First-principles data

[r2SCAN+SOC] Pd₂InS₃ (P3̄m1), C(S) center, sublattice concentration 1/18 (remark: doubtful: it includes the strain energy of another functional's geometry): substitutional energy = 3.53 eV
[DFT-PBEsol] Fe₂Pt (Pnma), neutral Va(Fe) center (site 2 of 2), 24-atom supercell: density of states N(E) averaged over approximately E_F ± 0.4 eV = 1.041 states/eV per atom, spin polarization ratio near the Fermi energy = -37.04 %, cell spin magnetic moment = 43.89 μB, maximum site-projected spin moment = 2.857 μB
[DFT (r2SCAN)] TiMo₂Al₂ (P4/mbm): unit-cell edge length a = 6.754 angstrom, c lattice constant = 3.390 angstrom, crystallographic density D_x = 6.309 g/cm³, average nearest-neighbor distance = 2.528 angstrom, shortest interatomic contact = 2.444 angstrom
[DFT-PBEsol] beta1-Cu₃Al (Fm3̄m), Au(Al) center, sublattice concentration 1/8 (remark: doubtful): substitutional energy = 0.80 eV
[MACE-MPA-0 (machine-learned potential)] RhAl₄Ge (I4₁/amd), (110)-oriented surface, 8.4 Å thin film: surface energy per unit area = 1.08 J/m²
[DFT-PBEsol] Sc₄AlN₃ (P6₃/mmc): density of states N(E) averaged over approximately E_F ± 0.4 eV = 0.283 states/eV per atom, polycrystalline shear modulus in the Voigt-Reuss-Hill approximation = 107.6 GPa, modulus of elasticity (Hill average) = 258.6 GPa, C11 = 305.4 GPa, C12 = 81.77 GPa, C13 = 61.48 GPa
[r2SCAN+rVV10] TiMo2TaS8 (P-6m2), Fe substituting for Mo, 1 in 6: density of states N(E) averaged over approximately E_F ± 0.4 eV = 0.363 states/eV per atom, spin polarization ratio near the Fermi energy = 29.23 %, maximum site-projected spin moment = 1.762 μB
[DFT-PBEsol] Pd₈Zn₃P₂ (Cmmm), (110)-oriented surface, 13.0 Å thin film: density of states N(E) averaged over approximately E_F ± 0.2 eV = 0.295 states/eV per atom
[r2SCAN+D3(BJ)-ATM] Ag₃Cu (R3̄m): enthalpy of formation = 0.07 eV/atom
[PET-MAD-S 1.6 (machine-learned potential)] Ca₂VIr₃ (P6₃/mmc), neutral Va(Ca) center, supercell size: 36 atoms, reference: pure elements: formation energy = 2.77 eV
[SOGGA] Ni₄Ga₃Ge (R3), neutral Ge(Ni) center (next to 6 Ga, 1 Ge and 6 Ni), supercell size: 32 atoms, reference: pure elements (remark: doubtful: it includes the strain energy of another functional's geometry): formation energy = 2.58 eV
[r2SCAN+D3(BJ)] Al₂Se₃ (Cmc2₁): bulk modulus K = 39 GPa